When polar orthorhombic (Pca21) HfO2 with Sc on 6.25% of the cation sites and compensating vacancies on 1.56% of the O sites ((001) film at -1% biaxial strain, one quasi-random Hf30Sc2O63 cell, uniform polarization reversal with oxygen crossing the cation planes, through Pbcm) is calculated with LDA (remark: not checked against measurements), the switching barrier is 156.5 meV per formula unit, the energy of the reversed state relative to the start, with the dopants left in place is 1.7 meV per formula unit and the spontaneous polarization (half the charge switched along c) is 67.0 μC/cm². We ran HISS on H_i in a-Sn-Zn-O (Sn:Zn = 1:1) (electron chemical potential at the CBM, ½H2 as the reservoir) (remark: a learned potential made the glass; not checked against measurements) and found that its standard deviation over samples of the formation energy at the most stable site (charge +1) is 0.11 eV and its standard deviation over samples of the formation energy at the most stable site (charge -1, counting only the hydride at -1) is 0.24 eV. We ran rev-vdW-DF2 on the band of the O-H stretch of OH bonded to Si (8 modes per cell) at the reacting site before the step O-H* + HfCl4 → O-HfCl3* + HCl on Si(111)–OH at 100% coverage of the Si atop sites (1.2 nm² supercell) (remark: an idealized termination) and found that its mean length of the stretching bonds is 0.976 Å. We ran RPBE//r²SCAN+rVV10 on the reaction Sc* + 3 F* + 2 CO(g) → Sc vacancy + ScF3(CO)2(g) at a top Sc atom (originally bonded to 6 F) on hexacoordinate site on the (100) face of ScF3 (surface unit cell of 1.62 nm²) (remark: not checked against measurements; includes a rearrangement of the surface; the vacancy's form may be peculiar to r2SCAN+rVV10) and found that its overall reaction energy per atom removed is 3.46 eV. When (Mg, Si)-codoped w-AlN with Mg on 16.7% and Si on 16.7% of cation sites ((0001) film, +3% biaxial strain, Al32Mg8Si8N48 SQS cell, homogeneous polarization switching via the h-BN-like structure) is calculated with HSE06 on r²SCAN+rVV10 geometries, the computed band gap (at the transition state) is 4.21 eV. When solid V(C16H22Si2) (C16H22Si2 has SMILES C[Si](C)(c1ccccc1)[Si](C)(C)c1ccccc1) (molecular crystal, orthorhombic, sp. gr. Pnma, 4 f.u. per unit cell) is calculated with rev-vdW-DF2, the density is 1.405 g/cm³, the shortest lattice constant is 9.761 Å, the middle lattice constant is 11.802 Å and the longest lattice constant is 13.195 Å. When an H that isn't a hydroxyl's at an O vacancy holding one H (charge 0; with one electron trapped on metals) in amorphous multicomponent oxide with In, Ga and Zn cations in a mole ratio of 3:2:1 is calculated with r²SCAN (remark: not checked against measurements; a learned potential made the glass; such forms are almost never the stable ones; most sites may ionize in a larger cell; some sites have a separate and much higher structure than the next lower charge's), the isotropic ¹H hyperfine coupling (mean over 14 sites) is 73 MHz, the isotropic ¹H hyperfine coupling (lowest of 14 sites) is 5.0 MHz, the isotropic ¹H hyperfine coupling (highest of 14 sites) is 302 MHz, the scatter (1σ) of the isotropic ¹H hyperfine coupling (over 14 sites) is 78 MHz, the isotropic ¹H hyperfine coupling (mean over the 5 sites where it's bonded to 1 Ga and 1 Zn) is 23 MHz and the isotropic ¹H hyperfine coupling (mean over the 3 sites where it's bonded to 1 In and 1 Ga) is 63 MHz. When the breaking of the Ge-Si bond in a cluster model of SiGe, Ge(SiH3)(OH)2-SiH3, on reaction with HF2⁻ in the aqueous phase (with 6 extra explicit water molecules and 1 M etchant, via an associative route) is calculated with B3LYP-D4/C-PCM (remark: this method missed its lab check; ωB97M-V's barriers for Ge and SiGe are far above those from measured etch rates), the Gibbs energy rise at 25 °C (between the two points that set ωB97M-V's barrier) is 145.0 kJ/mol.